Simulation summary

Crystal; Symmetry; System; Functional; Remark; Result
the reaction Ti(NH3)Br2* → Ti(HBr)(NH2)Br* on N/Ti-terminated TiN(100); -; -; harmonic transition-state theory on RPBE//rev-vdW-DF2; -; "log10 k_fwd (s⁻¹) at 200 °C -2.4; log10 k_fwd (s⁻¹) at 300 °C 0.4; log10 k_fwd (s⁻¹) at 400 °C 2.3; log10 k_r (s⁻¹) for the reverse reaction at 300 °C 11.8"
bond scission in CH2NH* to give CH2* and NH* on NiSi(010) with a mixed Ni–Si termination (axis convention b < a < c); -; -; rev-vdW-DF2; -; "d(C–N) at the transition state for the bond being cleaved 2.29 Å; ν_imag of the transition state (magnitude, slab frozen) 457 cm-1; Bader charge on the adsorbate in the transition state (net) -1.68 e; zero-point vibrational energy correction to the forward reaction barrier -0.14 eV"
gas-phase dissociation AlMe(NMe2)2 → Al(NMe2)2 + CH3; -; -; r2SCAN-D4//ωB97X-D3(BJ); not checked against measurements; dissociation energy at 0 K 3.30 eV
one N atom replacing one O atom in a-InGaZnO4 at a reduced density of 5.53 g/cm³; -; where the host O had one 1.88 Å bond to Ga and three bonds to Zn of 1.96, 2.03 and 2.12 Å; r2SCAN meta-GGA; "a learned potential made the glass; not checked against measurements, and a related check on crystals missed; a single hole may be bound too weakly; one site in one model; includes a lasting rearrangement of the glass"; "transition level ε(0/+) measured down from the CBM 0.30 eV; transition level ε(-/0) measured down from the CBM 0.75 eV; transition level ε(0/+) measured from the VBM 0.92 eV; transition level ε(-/0) measured from the VBM 0.47 eV"
gaseous Zn(NEtMe)⁺; -; cation of: (ethylmethylamido)zinc; ωB97M-V//ωB97X-D3(BJ); the ion is at best metastable; spin multiplicity of the ground state 3
gas-phase dissociative electron attachment e⁻ + SiH2(NEt2)2 → SiH(NEt2)2 + H⁻; -; -; B2GP-PLYP-D3(BJ)//ωB97X-D3(BJ); not checked against measurements; thermodynamic energy threshold E_thr at 0 K 3.35 eV
CFClBr⁺ formation from gas-phase CHFClBr (e⁻ + CHFClBr → CFClBr⁺ + H + 2e⁻); -; -; ωB97M-V//ωB97X-D3(BJ); -; thermodynamic energy threshold E_thr at 0 K 12.13 eV
baddeleyite-type HfO2; -; V_O-C_O associate, charge -1, spin 1/2, on the O site with 4 Hf at a mean 2.20 Å and the O site with 3 Hf at a mean 2.08 Å, about C1 symmetry, nucleus: Hf with 6 O at 2.03 to 2.24 Å, with the most spin; DD-PBE0 on HSE06 geometries; "hardly checked against measurements for such a metal; the orbital term is left out, and may be large; the isotropic part lacks core polarization"; "isotropic component of the ¹⁷⁷Hf hyperfine tensor 222 MHz; axial hyperfine constant b of hafnium-177 with A∥ = a + 2b 14.6 MHz"
cleavage of the Mn(CO)2–Br bond in gas-phase MnBr(CO)2; -; -; ωB97M-V//ωB97X-D3(BJ); not checked against measurements; dissociation energy at 0 K 3.88 eV
fluorinated β-Ga2O3(010), with 11.6 F per nm²; -; "ligand transfer F* + AlCl(CH3)2 → Cl* + AlF(CH3)2, which hands Cl to a top Ga atom (originally bonded to 3 F and 2 O; already with 2 Cl in place of as many F), 1.37 nm² cell"; RPBE//r2SCAN+rVV10; "not checked against measurements; other bonds change too; the surface is metastable, as it has a lower form"; final-state energy before desorption, relative to the separated reactants -0.25 eV
InP; F-43m; in tension along [210], other stresses relaxed; RPBE; -; "true tensile stress at 15% strain 8.67 GPa; true tensile stress at 17.5% strain 9.50 GPa; true tensile stress at 20% strain 10.1 GPa; true tensile stress at 22.5% strain 10.5 GPa; true tensile stress at 25% strain 10.8 GPa; true tensile stress at 27.5% strain 10.8 GPa"
isolated neutral S–Zn diatomic system; -; state: lowest found, energy reference: free atoms; scalar-relativistic PBE0; not checked against measurements; "V(r = 0.2 Å) 9087.9 eV; V(r = 0.25 Å) 5674.2 eV; V(r = 0.3 Å) 3679.3 eV; V(r = 0.35 Å) 2468.0 eV; V(r = 0.4 Å) 1722.3 eV; V(r = 0.45 Å) 1248.7 eV"
COOH adsorbed on Ru(0001) precovered with 11.8 O per nm²; -; 1.02 nm² cell; rev-vdW-DF2; -; "net QTAIM charge on the adsorbate -0.20 e; adsorption-induced work function change -0.19 eV; highest-frequency harmonic mode of the adsorbate 3419 cm-1"
layered hexagonal polymorph of AlN (kept unbuckled) with indium on 8.33% of all metal sites and every other basal plane left dopant-free; -; variable-cell relaxation to zero stress, Al44In4N48 supercell; r2SCAN+rVV10; -; "mean atomic charge of Al from Bader analysis 2.52 e; mean atomic charge of In from Bader analysis 1.68 e; mean atomic charge of N from Bader analysis -2.45 e"
Cl on O's site in amorphous In-Zn oxide (In:Zn = 5:1); -; -; r2SCAN meta-GGA; "a learned potential made the glass; not checked against measurements; the sites that gave a value needn't be typical"; "intersite standard deviation of the energy change on filling the oxygen vacancy (per ½Cl2 consumed, vacant site charge +2, filled site charge +1, ε_F at the CBM) 0.32 eV; intersite standard deviation of the energy change on filling the oxygen vacancy (per ½Cl2 consumed, vacant site charge 0, filled site charge +1, ε_F at the CBM) 0.73 eV"
β-Si3N4; P63/m, no. 176; Bi_Si center, lowest-energy configuration for each charge state; HSE06 hybrid DFT; "the supercell may bias an open shell's anisotropy; not checked against measurements"; "change in defect formation energy at -1.5% volumetric strain under hydrostatic deformation, charge state -2, Fermi level at the VBM 272 meV; change in defect formation energy at +1.5% volumetric strain under hydrostatic deformation, charge state -2, Fermi level at the VBM -286 meV; strain-induced shift in formation energy under -2% in-plane biaxial strain on (001), q = -2, E_F = E_VBM 768 meV; strain-induced shift in formation energy under +2% in-plane biaxial strain on (001), q = -2, E_F = E_VBM -868 meV; formation enthalpy change of the defect in charge state -2 with uniaxial loading along [100] to -1% strain, preferred orientation, Fermi energy at the valence-band edge -2 meV; formation enthalpy change of the defect in charge state -2 with uniaxial loading along [100] to +1% strain, preferred orientation, Fermi energy at the valence-band edge -267 meV"
amorphous InGaZnO_x (In/Ga/Zn molar ratio 1/3/6); -; "Zn atom (neighbours O at 1.90 and 1.92 Å; nearest metal Zn at 2.83 Å; 1.67 Å from the defect) with the most spin in its sphere at an O vacancy (charge +1; the missing O was bonded to 1 Ga and 3 Zn; nearest metals Zn at 1.7 Å, Zn at 1.7 Å, Zn at 2.5 Å, Ga at 2.8 Å and Zn at 3.1 Å)"; LAK on r2SCAN geometries; "a learned potential made the glass; this form is never the stable one in HSE06"; "atomic s spin population ρ_s in the PAW sphere 0.103 electrons; spin-up minus spin-down p occupancy of the atom's PAW sphere 0.065 electrons; d-projected spin population within the atomic PAW sphere 0.002 electrons"
hydrolytic Si–N scission mediated by aqueous H2SO4 in a Si(OH)3-NHSiH3 cluster representing silicon nitride; -; 3 extra explicit H2O, [preassociated etchant] = 1 M, associative mechanism; r2SCAN-D4/SMD//B3LYP-D4; "this method missed its lab check; the change with temperature is unreliable; ωB97M-V's Si-N barriers are far below those from measured etch rates"; "log10 of the per-bond transition state theory rate in s⁻¹ at 80 °C with 1 M preformed etchant complex 8.2; log10 of the per-bond transition state theory rate in s⁻¹ at 160 °C with 1 M preformed etchant complex 7.2"
thermal-mode ALD of Mo3Si, step 1 MoI4, step 2 SiH2I2, on the Si-terminated Mo3Si(110) growth surface; -; doses: 10 Pa for 2 s then 100 Pa for 10 s, with 5 s purges; a mean-field microkinetic model on r2SCAN+rVV10//rev-vdW-DF2 (worse than guessing on published processes); "this model missed its lab check; growth from the precursor alone may be false; some by-products' volatility is assumed; unlimited, CVD-like growth from an endless supply of gas, off the film's composition, with solid MoI2 favoured; the amount may depend on the film's assumed reach"; "net GPC (Mo, 300 °C) 24 atoms/nm²; net GPC (Si, 300 °C) 48 atoms/nm²"
Rh; -; H_i diffusion, path: the lowest for long-range travel; GGA-PBEsol; this method missed its lab check; "lowest principal value of the elastic dipole difference, saddle point minus orientation-averaged ground state (positive = expansive) -1.0 eV; intermediate principal component of the activation elastic dipole, saddle point minus orientation-averaged ground state (positive if it expands the crystal) 3.8 eV; max. principal value of the migration dipole tensor, transition state minus orientational average of the ground state (> 0 for expansion) 3.8 eV"
one Mo adatom on surface-alloyed Co(0001) (top-layer atomic ratio Mo:Co = 1:3); -; -; r2SCAN+rVV10; "not checked against measurements; the added element's arrangement is assumed"; activation energy for adatom hopping along the easiest direction 0.221 eV
GaAs (space group F-43m) doped with 6.9×10²⁰ cm⁻³ Bi occupying 3.12% of the As sublattice; -; periodically repeated neutral dopants, lattice constants fixed at the undoped r2SCAN values, no SOC; HSE06 on r2SCAN geometries; not checked against measurements; "free-carrier-to-dopant ratio n_free/N_dop (carriers in host bands) 0.00; calculated energy gap of the pure host crystal 1.304 eV; calculated occupied–unoccupied gap of the doped cell on the sampled k-grid 1.232 eV"
gas-phase dissociative electron attachment e⁻ + iPrCpH → iPrCp + H⁻; -; parent molecule: 1-isopropylcyclopentadiene; PBE0-D3(BJ)//ωB97X-D3(BJ); not checked against measurements; thermodynamic energy threshold E_thr at 0 K 2.69 eV
second transition state in the aqueous cleavage of the Si-Si bond of SiH2(OH)-SiF3 (a cluster model of silicon) by F⁻; -; "3 further explicit waters, etchant at 1 mol/L, associative path; at this point: Si-Si breaks"; B3LYP-D4/C-PCM; -; "Si–Si_LG distance (LG: leaving group) 3.044 Å; magnitude of the imaginary vibrational frequency 41 cm-1"
dried amorphous SiO2, with strained, exposed Si and 1.4 free OH per nm²; -; "band of the bend of OH bonded to Si (mixed with the Si-O stretch of OH bonded to Si; motion of the slab's own bonds; the higher in wavenumber of 2 such; one mode per cell), 1.5 nm² cell"; r2SCAN+rVV10; "such values missed their lab check in r2SCAN+rVV10; one small patch, and a learned potential made the glass"; ω_harm 870 cm-1
alpha-Al2O3; -; S_O center, total magnetization (μB): 1 for q = +5, 0 for q = +4; DD-r2SCAN; "it has rearranged away from the named sites; an unsure charge correction; such values missed their lab check"; "vertical emission energy for radiative capture of an electron by the defect in charge state +5 6.51 eV; vertical absorption energy for exciting an electron from the defect at charge +4 to the conduction band 9.72 eV; vertical transition energy for radiative hole capture, initial charge state +4 0.42 eV; vertical valence-band-to-defect transition energy, initial charge +5 3.64 eV"
amorphous InGaZnO_x (In/Ga/Zn molar ratio 1/2/1); -; "Zn atom (bonded to 4 O; 3.77 Å from the defect) at interstitial H (charge +1; as a hydroxyl; nearest metals Ga at 2.5 Å, Ga at 2.5 Å, In at 2.6 Å, Ga at 2.9 Å and Ga at 3.3 Å)"; r2SCAN meta-GGA; "such values missed their lab check; a learned potential made the glass"; "C_Q(⁶⁷Zn) -18.4 MHz; quadrupole asymmetry parameter η 0.85"
gas-phase ion-pair formation e⁻ + HfI(NMe2) → HfI⁺ + NMe2⁻ + e⁻; -; -; CCSD(T)//ωB97X-D3(BJ); not checked against measurements; thermodynamic energy threshold E_thr at 0 K 10.62 eV
gas-phase dissociation CF2CFCF2 → CF2=C=CF2 + F; -; parent molecule: pentafluoroallyl radical; B2GP-PLYP-D3(BJ)//ωB97X-D3(BJ); not checked against measurements; dissociation energy at 0 K 2.60 eV
isolated neutral Li–Al diatomic system; -; state: lowest found, energy reference: free atoms; scalar-relativistic Hartree-Fock; not checked against measurements; "V(r = 0.6 Å) 89.80 eV; V(r = 0.7 Å) 54.83 eV; V(r = 0.8 Å) 34.99 eV; V(r = 0.9 Å) 23.44 eV; V(r = 1 Å) 16.45 eV; V(r = 1.1 Å) 11.99 eV"
amorphous In-Ga-Zn oxide (In:Ga:Zn = 1:1:2); -; "O atom (bonded to 1 Ga and 2 Zn; 3.71 Å from the defect) at an O vacancy holding one H (charge -1; as H on metal; the missing O was bonded to 2 In and 2 Zn; nearest metals In at 1.7 Å, Zn at 1.9 Å, Zn at 2.0 Å, Zn at 2.6 Å and Zn at 3.3 Å)"; r2SCAN meta-GGA; "such values missed their lab check; a learned potential made the glass; it may ionize in a larger cell; metals trap two of the electrons, and in HSE06 such forms are almost never as stable as charge +1; includes a lasting rearrangement of the glass"; "electric quadrupole coupling constant C_Q of the O-17 nucleus 4.28 MHz; quadrupole asymmetry parameter η 0.71"
a free-standing (-101) film of 6 cation layers cut from monoclinic (P21/c) ZrO2; -; bare; r2SCAN+rVV10; not checked against measurements; "interlayer spacing between cation layers 1 and 2 (numbered from the surface, averaged over both faces) 1.734 Å; interlayer spacing between cation layers 2 and 3 (numbered from the surface, averaged over both faces) 1.824 Å; interlayer spacing between cation layers 3 and 4 (numbered from the surface, averaged over both faces) 2.043 Å"